Computed values

With vdW-DF-cx, we obtain for LiLaSb2 (100) (space group #129) (t_film = 4.3 Å) (remark: doubtful) a density of states within about 0.2 eV of the Fermi level of 0.395 states/eV per atom. With PBEsol, we obtain for Hf2Au (001) (space group #139) (t_film = 5.8 Å) a density of states within about 0.2 eV of the Fermi level of 2.009 states/eV per atom. Calculations on a 2D sheet of NbMoS2Se2 (space group #6) (2-layer-thick film) with r2SCAN yield a density of states within about 0.2 eV of the Fermi level of 0.406 states/eV per atom. Calculations on TiSSe (space group #156) with PBE+D3(BJ) yield a density of states within about 0.2 eV of the Fermi level of 0.249 states/eV per atom and a mean Fermi velocity of 3.658 10⁵ m/s. Calculations on tetragonal Nb4N3 with PBE yield a density of states within about 0.2 eV of the Fermi level of 0.402 states/eV per atom. With r2SCAN, we obtain for a thin film exposing the (001) face of niobium carbide (ca. 11 Å thick) a density of states within about 0.2 eV of the Fermi level of 0.349 states/eV per atom. Calculations on the (110) surface of RuRhGa2 (space group Fm-3m) (6.3 Å film) with PBEsol yield a density of states within about 0.2 eV of the Fermi level of 0.707 states/eV per atom. With LDA, we obtain for TiGeSi (110) (space group #22) (t_film = 4.3 Å) a density of states within about 0.2 eV of the Fermi level of 0.556 states/eV per atom. Calculations on β-MgPd3 (111) (space group #221) (t_film = 4.5 Å) with PBE yield a density of states within about 0.2 eV of the Fermi level of 0.986 states/eV per atom. Calculations on a thin film exposing the (11-20) face of HfSn (thickness ≈ 8 Å, Li substituted for the outermost Hf) with LDA yield a density of states within about 0.2 eV of the Fermi level of 0.669 states/eV per atom. With LDA, we obtain for Heusler MnNi2Ge (110) (space group #225) (t_film = 6.2 Å) a density of states within about 0.2 eV of the Fermi level of 0.591 states/eV per atom, a spin polarisation near the Fermi level of -7.84 % and a largest spin moment on one atom of 4.166 μB. Calculations on a thin film exposing the (001) face of PtGa (thickness ≈ 8 Å, Co substituted for the outermost Pt) with r2SCAN yield a density of states within about 0.2 eV of the Fermi level of 0.334 states/eV per atom, a spin polarisation near the Fermi level of -35.87 % and a largest spin moment on one atom of 1.712 μB. Calculations on the (010) surface of TiNbO4 (space group Cmmm) (3.4 Å film) with PBE yield a density of states within about 0.2 eV of the Fermi level of 0.509 states/eV per atom. Calculations on WMoSi2 (10-10) (space group #164) (t_film = 10.7 Å) with PBEsol yield a density of states within about 0.2 eV of the Fermi level of 0.586 states/eV per atom. Calculations on TaMo (space group #65) with PBEsol yield a density of states within about 0.2 eV of the Fermi level of 0.726 states/eV per atom and a mean Fermi velocity of 6.459 10⁵ m/s. Calculations on CaAg (100) (space group #63) (t_film = 6.1 Å) with PBEsol yield a density of states within about 0.2 eV of the Fermi level of 0.575 states/eV per atom. With PBE, we obtain for MnCo (space group #187) a density of states within about 0.2 eV of the Fermi level of 1.286 states/eV per atom and a mean Fermi velocity of 3.195 10⁵ m/s. With PBE, we obtain for rhombohedral bismuth (11-20) (space group #166) (t_film = 4.6 Å) a density of states within about 0.2 eV of the Fermi level of 0.342 states/eV per atom. Calculations on beta-LiPb (110) (t_film = 12.4 Å) with revPBE yield a density of states within about 0.2 eV of the Fermi level of 0.339 states/eV per atom. Calculations on the (100) surface of Pd3Cu (space group I4/mmm) (3.8 Å film) with PBEsol yield a density of states within about 0.2 eV of the Fermi level of 1.679 states/eV per atom. With PBE, we obtain for hexagonal palladium silicide (10-10) (t_film = 16.8 Å) a density of states within about 0.2 eV of the Fermi level of 0.226 states/eV per atom. With r2SCAN, we obtain for Ni3Sn-type Ti3In (0001) (t_film = 9.5 Å) a density of states within about 0.2 eV of the Fermi level of 1.542 states/eV per atom. Calculations on 211 MAX phase vanadium aluminum carbide (10-10) (t_film = 5.0 Å) with r2SCAN (remark: doubtful) yield a density of states within about 0.2 eV of the Fermi level of 0.562 states/eV per atom. Calculations on TiCrP (10-10) (space group #189) (t_film = 11.0 Å) with PBEsol (remark: doubtful) yield a density of states within about 0.2 eV of the Fermi level of 0.780 states/eV per atom.